Computed values

beta-zirconium nitride chloride, neutral interstitial H atom (Hᵢ), 24-atom supercell, referenced to the pure elements / MACE-MPA-0+D3(BJ) (machine-learned potential) / E_form 1.08 eV
CoCu3 in Pmmm, (110) surface, 8.1 Å film / PBEsol / theoretical band-gap energy 0.00 eV
Sc₂Y₃AlN₆ in P2/m, no. 10 / PBE / theoretical largest energy gap near the Fermi level 0.237 eV / theoretical E_gap (HOMO-LUMO) 0.237 eV
TiMoS₂Se₂ in P3m1, no. 156, neutral S-site vacancy (VS) (next to 3 Ti), 24-atom supercell, referenced to the pure elements / LDA (remark: doubtful: it includes the strain energy of another functional's geometry) / E_form 2.09 eV